Calculated properties

Crystal; Case; Theory; Remark; Result
amorphous In-Zn-O with In:Zn = 1:2; "Zn atom (neighbours O at 1.86 and 1.89 Å; nearest metal Zn at 2.65 Å; 2.22 Å from the defect) with the most spin in its sphere at an O vacancy holding one H (charge 0; as H on metal; the missing O was bonded to 1 In and 3 Zn; nearest metals Zn at 2.0 Å, Zn at 2.2 Å, Zn at 2.3 Å, In at 2.4 Å and Zn at 2.7 Å)"; r²SCAN; "a learned potential made the glass; it may ionize in a larger cell; this form is never the stable one in HSE06"; "net s spin on the atom (in its PAW sphere) 0.062 electrons; net p spin on the atom (in its PAW sphere) 0.059 electrons; net d spin on the atom (in its PAW sphere) 0.018 electrons"
OH-terminated amorphous SiO₂ (4.1 OH nm⁻²); "reaction Ru(PhEt)(Et-chd) → Ru(PhEt)* + Et-chd (Ru(PhEt)(Et-chd) = (1-ethyl-1,4-cyclohexadiene)(ethylbenzene)ruthenium) at a full inhibitor layer of (dimethylamino)trimethylsilane (bound by SiMe3(NMe2) + H* → SiC3H9* + C2H7N; 2.8 per nm²), 1.45 nm² cell, gas at 10 Pa"; transition-state theory on r2SCAN+rVV10; "not checked against measurements; a higher saddle may lie on the way; from a constrained structure, not a true saddle; one patch of a glass that a learned potential made; the constraint may raise the top; the slab has a lower form; the top is only rough; with estimated vibrations"; log10 of the reaction probability per collision (250 °C) -39.5
a-In₂O₃; "In atom (bonded to 5 O; 2.95 Å from the defect) at an O vacancy (charge +2; the missing O was bonded to 4 In; nearest metals In at 2.2 Å, In at 2.5 Å, In at 2.9 Å, In at 3.0 Å and In at 3.6 Å)"; r²SCAN; "such values missed their lab check, which had only other elements; a learned potential made the glass"; "quadrupole coupling C_Q of ¹¹⁵In 295 MHz; field-gradient asymmetry η 0.46"
unsupported ultrathin film of alpha-phase Al₂O₃ (corundum, R3̄c) consisting of 6 cation layers parallel to (112̄0); indexed on a 4.8 × 4.8 × 13.0 Å cell, bare; PBEsol on r2SCAN+rVV10 geometries; not checked against measurements; "surface energy (mean of both faces) 2.16 J/m²; energy relative to the bulk α (corundum, R-3c) phase 398.6 meV per cation; magnitude of the difference between its faces' vacuum levels 0.00 eV"
[MoO₄]2- + C₂H₅NO₂ = [MoO₃(C₂H₃NO₂)]2- + H₂O (aqueous); ligand, in any protonation state: acetohydroxamate; ωB97M-V/SMD//B3LYP-D4 with 12 explicit outer waters plus a DLPNO-CCSD(T) correction found without them; not checked against measurements, and ωB97M-V/SMD's mean absolute error on binding constants is 1.8 log units; log10 of the equilibrium constant at 25 °C 1.6
Mo(CH₂CHCH₂)(CO)* → Mo(CH₂CHCH₂)* + CO* on Mo(111); -; harmonic transition-state theory on RPBE//rev-vdW-DF2; the saddle has no imaginary mode on a rigid slab; "log10 of the forward rate constant in s⁻¹ (200 °C) 12.5; log10 of the forward rate constant in s⁻¹ (300 °C) 12.5; log10 of the forward rate constant in s⁻¹ (400 °C) 12.6; log10 of the backward rate constant in s⁻¹ (300 °C, per site at unit coverages) 10.1"
aqueous conversion of [Ru(C3H2O4)(H2O)4]⁺ (octahedral, doublet, ligand bound by 2 carboxyl O) to [Ru(C3H3O4)(OH)(H2O)4]⁺ (octahedral, doublet, ligand bound by 1 carboxyl O, protonated at carboxyl O); "balanced by liquid water; ligand, in any protonation state: malonate"; ωB97M-V/SMD//B3LYP-D4 with no outer waters; not checked against measurements; standard Gibbs energy change at 25 °C 10.4 kJ/mol
Mg-doped m-Hf₀.₅Zr₀.₅O₂ (P21/c), 3.12 cat% Mg, with 1.56% compensating O vacancies; clamped to the polar phase's (001) plane at -2% biaxial strain, in its own lowest orientation, one quasi-random Zr16Hf15MgO63 cell; GGA-PBEsol; not checked against measurements; energy relative to the polar Pca21 film -41.8 meV per formula unit
β-N₄Si₃; B_Si–Va_N pair, charge +1, spin 1/2, on the N site with 3 Si at a mean 1.73 Å, about Cs symmetry, nucleus: N with 3 Si at 1.70 to 1.75 Å, 1.7 Å from the atom with the most spin, mean of 2 alike; DD-PBE0 on HSE06 geometries; this charge is never the stable one; "isotropic ¹⁴N hyperfine coupling a 7.40 MHz; axial ¹⁴N hyperfine coupling b (A∥ = a + 2b) 2.00 MHz; quadrupole coupling eQVzz/h of ¹⁴N -2.29 MHz; net spin on the atom (in its Voronoi cell) 0.037 electrons"
O-covered Ir(111) (0.25 ML, fcc sites, 2×2); "C atom (bonded to 3 F and C; one of 2 alike) of intact adsorbed hexafluoroacetylacetone (enol), coverage 0.98 per nm²"; r2SCAN+rVV10; a bond of the surface opens; "shortest bond length C-F 1.33 Å; longest bond length C-F 1.34 Å; bond length C-C 1.55 Å; height above the adsorbate-free surface's top heavy atom 2.9 Å"
the reaction SiH2Br* → SiH2* + Br* on Si-terminated hexagonal MoSi2(10-11); -; r2SCAN+rVV10//rev-vdW-DF2; the same calculation in rev-vdW-DF2 missed its lab check; activation barrier from the adsorbed reactant 0.04 eV
removal of one hydrogen atom from an isolated SbH₂F molecule to leave SbHF; -; PBE0-D3(BJ)//ωB97X-D3(BJ); not checked against measurements; bond dissociation energy at 0 K 2.65 eV
isolated neutral Si–Cl atom pair; lowest electronic state found, spin-unrestricted; scalar-relativistic ωB97M-V; unlike r2SCAN's; net number of unpaired spins (0.5 Å apart) 1
bare, unpassivated (001) surface of the C54 polymorph of TiSi₂; "C atom (in C3H9Pt; bonded to 3 H and Pt) of reacted Pt(MeCp)Me3 (split into C3H9Pt (on Si and Ti) and C6H7 (on Ti)), coverage 0.64 per nm²"; r2SCAN ΔSCF on r2SCAN+rVV10 geometries; "not checked against measurements; the thin slab distorts; the surface is metastable, as it has a lower form; other products may be lower"; "core-level C 1s binding-energy shift (relative to C bonded to 3 H and Pt in gaseous Pt(MeCp)Me3, after adding the adsorbate-free surface's work function) -1.82 eV; initial-state part of the C 1s shift (relative to C bonded to 3 H and Pt in gaseous Pt(MeCp)Me3, after adding the adsorbate-free surface's work function) 0.15 eV; final-state (screening) part of the C 1s shift (relative to C bonded to 3 H and Pt in gaseous Pt(MeCp)Me3, after adding the adsorbate-free surface's work function) -1.97 eV"
low-density amorphous InGaZnO₄ (5.24 g/cm³); "Ga atom (neighbours O at 1.82, 1.83 and 1.83 Å; nearest metal Zn at 2.77 Å; 1.51 Å from the defect) with the most spin in its sphere at an O vacancy (charge +1; the missing O was bonded to 1 Ga and 2 Zn; nearest metals Ga at 1.5 Å, Zn at 1.8 Å, Zn at 2.1 Å, Zn at 3.4 Å and Ga at 3.6 Å)"; HSE06 on r2SCAN geometries; "a learned potential made the glass; this form is never the stable one in HSE06"; "net s spin on the atom (in its PAW sphere) 0.055 electrons; net p spin on the atom (in its PAW sphere) 0.081 electrons; net d spin on the atom (in its PAW sphere) 0.016 electrons"
gas-phase dissociative electron attachment e⁻ + AlMe3(OMe2) → AlMe2(OMe2)⁻ (as loosely held pieces) + CH3; -; r2SCAN-D4//ωB97X-D3(BJ); not checked against measurements; thermochemical threshold energy at 0 K 3.19 eV